Computed values

When Sr2LiAuIn4 [Amm2] is calculated with r2SCAN+SOC, the density of states within about 0.2 eV of the Fermi energy is 0.390 states/eV per atom.
When Ti2ZrSe2Te4 [P3m1] is calculated with r2SCAN+rVV10, the density of states within about 0.2 eV of the Fermi energy is 0.483 states/eV per atom.
We ran LDA on Nb2TaMo [Fm-3m] and found that its density of states within about 0.2 eV of the Fermi energy is 1.018 states/eV per atom and its average Fermi velocity is 6.214 10⁵ m/s.
We ran HSEsol on rocksalt VN (at 16 GPa) and found that its density of states within about 0.2 eV of the Fermi energy is 0.584 states/eV per atom and its average Fermi velocity is 6.396 10⁵ m/s.
When ScBN2 [C2/m] is calculated with rev-vdW-DF2, the density of states within about 0.2 eV of the Fermi energy is 0.106 states/eV per atom.
When bcc Pb (+1% uniaxial strain along [001], other dimensions held) is calculated with MS2, the density of states within about 0.2 eV of the Fermi energy is 0.592 states/eV per atom and the average Fermi velocity is 13.23 10⁵ m/s.
We ran PBEsol on SrAuAs [P-6m2] (+2.4% biaxial strain in the (0001) plane) and found that its density of states within about 0.2 eV of the Fermi energy is 0.206 states/eV per atom, its average Fermi velocity is 3.743 10⁵ m/s, its energy relative to the unstrained structure is 15.74 meV/atom and its average in-plane normal stress (+ tensile, − compressive) is 4.170 GPa.
We ran PBEsol on CrMnNi6 [P4/mmm] and found that its density of states within about 0.2 eV of the Fermi energy is 1.066 states/eV per atom, its spin polarization P close to the Fermi level is 39.81 %, its largest atomic spin magnetic moment is 3.214 Bohr magnetons, its magnetocrystalline anisotropy energy (positive for an easy axis) is -0.001 meV/atom, its magnetocrystalline anisotropy energy density (positive for an easy axis) is -0.011 MJ/m³ and its orbital contribution to the magnetic moment of the most magnetic element is 0.020 Bohr magnetons.
We ran optB88-vdW on Ge3Se [Cmcm] and found that its density of states within about 0.2 eV of the Fermi energy is 0.456 states/eV per atom.
When La3Ru2Ge3 [C2/m] is calculated with r2SCAN+SOC, the density of states within about 0.2 eV of the Fermi energy is 0.479 states/eV per atom.
We ran BEEF-vdW on Nb3Zr2W3 [Immm] (+3.6% shear strain between [100] and [001]) and found that its density of states within about 0.2 eV of the Fermi energy is 1.069 states/eV per atom.
When TiMo5 [Cmmm] is calculated with PBEsol, the density of states within about 0.2 eV of the Fermi energy is 0.468 states/eV per atom, the G_Hill is 111.2 GPa, the Hill Young's modulus E_H is 291.0 GPa, the Poisson's ratio (Voigt–Reuss–Hill average) is 0.308, the longitudinal wave velocity of the polycrystalline aggregate is 6.474 km s⁻¹ and the aggregate shear-wave velocity V_S is 3.410 km s⁻¹.
When TaW2 [Fd-3m] is calculated with rMS-RPBEl, the density of states within about 0.2 eV of the Fermi energy is 0.893 states/eV per atom.
As measured, UBi (Fm-3m) has an ordered moment of 3 μB (for U, neutron diffraction). We ran r²SCAN on rocksalt UBi and found that its density of states within about 0.2 eV of the Fermi energy is 0.623 states/eV per atom, its average Fermi velocity is 1.715 10⁵ m/s, its spin polarization P close to the Fermi level is 83.92 % and its largest atomic spin magnetic moment is 2.781 Bohr magnetons.
We ran HSE06 on MnAuNiAl [Pmmm] (remark: not the ground state; doubtful: it relaxed to a cell whose proportions differ from the given one's by over 8%) and found that its density of states within about 0.2 eV of the Fermi energy is 0.236 states/eV per atom, its spin polarization P close to the Fermi level is -5.43 % and its largest atomic spin magnetic moment is 4.278 Bohr magnetons.
When Cu2Bi [P6_3/mmc] (on the lattice of Cu2In) is calculated with HSE06, the density of states within about 0.2 eV of the Fermi energy is 0.243 states/eV per atom.
When MoPt3 [Pm-3m] (-1.5% biaxial strain in the (001) plane) is calculated with LDA, the density of states within about 0.2 eV of the Fermi energy is 1.496 states/eV per atom and the largest atomic spin magnetic moment is 0.001 Bohr magnetons.
When ZrNb2Mn [P4/mmm] (+4.5% uniaxial strain along [110], other dimensions held) is calculated with WC, the density of states within about 0.2 eV of the Fermi energy is 1.016 states/eV per atom and the average Fermi velocity is 3.388 10⁵ m/s.
We ran BEEF-vdW on IrCo5 [P-62m] and found that its density of states within about 0.2 eV of the Fermi energy is 1.048 states/eV per atom, its spin polarization P close to the Fermi level is -26.91 %, its largest atomic spin magnetic moment is 1.689 Bohr magnetons, its magnetocrystalline anisotropy energy (positive for an easy axis) is 1.840 meV/atom, its magnetocrystalline anisotropy energy density (positive for an easy axis) is 26.72 MJ/m³ and its orbital contribution to the magnetic moment of the most magnetic element is 0.103 Bohr magnetons.
We ran PBEsol on InBi [P6_3/mmc] and found that its density of states within about 0.2 eV of the Fermi energy is 0.555 states/eV per atom and its average Fermi velocity is 8.440 10⁵ m/s.
We ran PBEsol on Co2In2Cu [R3m] and found that its density of states within about 0.2 eV of the Fermi energy is 1.075 states/eV per atom, its spin polarization P close to the Fermi level is -57.25 % and its largest atomic spin magnetic moment is 1.316 Bohr magnetons.
We ran PBEsol on Mo5Ni4 [I4/mmm] (+1% uniaxial strain along [110]) and found that its density of states within about 0.2 eV of the Fermi energy is 0.915 states/eV per atom, its energy relative to the unstrained structure is 0.712 meV/atom and its applied uniaxial stress (σ > 0 for tension) is 1.575 GPa.
We ran r²SCAN on Pd6NiSn [P4/mmm] and found that its density of states within about 0.2 eV of the Fermi energy is 1.260 states/eV per atom.
When Mo2Ir3Ni3 [P-6m2] is calculated with HSE06, the density of states within about 0.2 eV of the Fermi energy is 0.437 states/eV per atom.
When C40 VSi2 [P6_222] is calculated with LDA, the density of states within about 0.2 eV of the Fermi energy is 0.586 states/eV per atom.
We ran BEEF-vdW on MnIr2Al4 [R-3m] and found that its density of states within about 0.2 eV of the Fermi energy is 0.320 states/eV per atom, its spin polarization P close to the Fermi level is -21.77 % and its largest atomic spin magnetic moment is 3.154 Bohr magnetons.
When SrMgLiSi2 [P42/mmc] is calculated with HSE06, the density of states within about 0.2 eV of the Fermi energy is 0.175 states/eV per atom.
When TiCu2Al4 [R-3m] is calculated with r²SCAN, the density of states within about 0.2 eV of the Fermi energy is 0.295 states/eV per atom.
We ran HSE06 on MgTaAu6 [P4/mmm] (+1.2% biaxial strain in the (100) plane) and found that its density of states within about 0.2 eV of the Fermi energy is 0.385 states/eV per atom, its energy relative to the unstrained structure is -0.553 meV/atom and its average in-plane normal stress (+ tensile, − compressive) is -0.080 GPa.
We ran LDA on Cd3BN3 [P4/mmm] and found that its density of states within about 0.2 eV of the Fermi energy is 0.079 states/eV per atom.
We ran HSE06 on Al5N3PSb [R3m] and found that its density of states within about 0.2 eV of the Fermi energy is 0.106 states/eV per atom.
When SrPdSi2 [Cmcm] is calculated with LDA, the density of states within about 0.2 eV of the Fermi energy is 0.444 states/eV per atom.